Nb2 O3 Se1 (P3m1), (0001) plane strained biaxially by -3%
functional: PBE+D3(BJ)
computed energy band gap: 0.00 eV

Hf2RuNi (Immm)
functional: DFT-LDA
computed energy band gap: 0.00 eV

antifluorite Na2S (Fm-3m), +1% biaxial strain in the (001) plane
functional: GW (G0W0 from PBE)
computed energy band gap: 4.09 eV

ZnTe (F-43m), +1.6% uniaxial strain along [001], other dimensions held
functional: RPBE
computed energy band gap: 0.97 eV
measured: unstrained ZnTe (F-43m): band gap = 2.28 eV (298 K)

C1 Si7 (R3)
functional: GGA-PBEsol
computed energy band gap: 0.00 eV

Fe1 Nb1 Se4 (Cm), (100) plane strained biaxially by -0.5%
functional: PBE+D3(BJ)
computed energy band gap: 0.00 eV

Fe1 Ni1 (Pm-3m)
functional: rev-vdW-DF2
computed energy band gap: 0.00 eV

AgBa3N (P63/mmc)
functional: GGA-PBEsol
computed energy band gap: 0.00 eV

Mo3 Re1 S4 Se4 (P3m1), (0001) biaxial strain, ε∥ = +2%, ε⊥ = 0
functional: RPBE
computed energy band gap: 0.00 eV

In1 O6 Pb2 Ta1 (P4/mmm), under 12 GPa pressure
functional: PBE0@PBE
computed energy band gap: 3.67 eV

Mo1 S4 W1, two-dimensional structure, biaxially strained in plane by -1.5%
functional: GGA-PBEsol
computed energy band gap: 1.79 eV

S3 Se5 W4 (P3m1), (0001) plane strained biaxially by +1%
functional: DFT-LDA
computed energy band gap: 0.48 eV